Computed values

Calculations on BaRh$_{3}$Zn$_{2}$ (space group No. 191) with vdW-DF-C09 (remark: without LO-TO splitting) yield a highest zone-center phonon of 265 cm-1.
Calculations on CoNi$_{5}$Ti (space group No. 107) with EAM (force field) (remark: without LO-TO splitting) yield a highest zone-center phonon of 307 cm-1.
Calculations on Sn$_{13}$C (space group No. 119) with PET-OMat-S (machine-learned potential) (remark: without LO-TO splitting) yield a highest zone-center phonon of 307 cm-1.
Calculations on Nb$_{2}$MoNi (space group No. 225) with DFT-HSE06 (remark: without LO-TO splitting) yield a highest zone-center phonon of 231 cm-1.
With PET-MAD-S 1.6 (machine-learned potential), we obtain for MgSiSbAs (space group No. 24) (remark: without LO-TO splitting) a highest zone-center phonon of 362 cm-1.
Calculations on TiMn$_{4}$Mo$_{5}$ (space group No. 123) with PET-OMat-S (machine-learned potential) (remark: without LO-TO splitting) yield a highest zone-center phonon of 289 cm-1.
Calculations on Ni$_{2}$AuAl (space group No. 123) with MACE-MPA-0 (machine-learned potential) (remark: without LO-TO splitting) yield a highest zone-center phonon of 257 cm-1.
With CHGNet 0.3.0 (machine-learned potential), we obtain for Ca$_{6}$CrSO$_{7}$ (space group No. 216) (remark: without LO-TO splitting) a highest zone-center phonon of 495 cm-1.
Calculations on In$_{2}$F$_{3}$ (space group No. 12) with SevenNet-l3i5 (machine-learned potential) (remark: without LO-TO splitting) yield a highest zone-center phonon of 334 cm-1.
Calculations on NiW$_{3}$ (space group No. 225) with EAM (force field) (remark: without LO-TO splitting) yield a highest zone-center phonon of 208 cm-1.
Calculations on In$_{3}$IrO$_{6}$ (space group No. 148) with MACE-MPA-0 (machine-learned potential) (remark: without LO-TO splitting) yield a highest zone-center phonon of 544 cm-1.
Calculations on Y$_{4}$Ni$_{2}$ZnGa (space group No. 166) with PET-OMat-S (machine-learned potential) (remark: without LO-TO splitting) yield a highest zone-center phonon of 174 cm-1.
With PET-OMAD-S (machine-learned potential), we obtain for CaRh$_{2}$S$_{6}$ (space group No. 162) (remark: without LO-TO splitting) a highest zone-center phonon of 344 cm-1.
With DFT (LDA), we obtain for ZrGa$_{6}$ (space group No. 225) (remark: without LO-TO splitting) a highest zone-center phonon of 259 cm-1.
With DFT-PBEsol, we obtain for Rh$_{2}$Ni (space group No. 164) (remark: without LO-TO splitting) a highest zone-center phonon of 268 cm-1.
Calculations on ordered Ba$_{0.25}$Ca$_{0.75}$Se (space group No. 65) with MACE-MPA-0 (machine-learned potential) (remark: without LO-TO splitting) yield a highest zone-center phonon of 217 cm-1.
With BEEF-vdW, we obtain for ordered K$_{0.5}$Na$_{2.5}$As (space group No. 71) (remark: without LO-TO splitting) a highest zone-center phonon of 266 cm-1.
With HSE06+D3(BJ), we obtain for C$_{6}$F$_{4}$S$_{4}$ (space group No. 14) (remark: without LO-TO splitting) a highest zone-center phonon of 1773 cm-1.
With MACE-MPA-0 (machine-learned potential), we obtain for FePd$_{6}$Au (space group No. 123) (remark: without LO-TO splitting) a highest zone-center phonon of 204 cm-1.
Calculations on Sr$_{2}$IrPt$_{3}$In$_{4}$ (space group No. 115) with DFT-HSE06 (remark: without LO-TO splitting) yield a highest zone-center phonon of 189 cm-1.
Calculations on VAu (space group Pm-3m) with PET-OMat-S (machine-learned potential) (remark: without LO-TO splitting) yield a highest zone-center phonon of 159 cm-1.
Calculations on Fe$_{2}$Ga$_{3}$ (space group No. 164) with DFT (LDA) (remark: without LO-TO splitting) yield a highest zone-center phonon of 309 cm-1.
With MACE-MPA-0+D3(BJ) (machine-learned potential), we obtain for Al$_{6}$TeSe$_{2}$S$_{3}$ (space group No. 156) (remark: without LO-TO splitting) a highest zone-center phonon of 413 cm-1.
With DFT-PBEsol, we obtain for TaRhCoCu (space group No. 216) (remark: without LO-TO splitting) a highest zone-center phonon of 228 cm-1.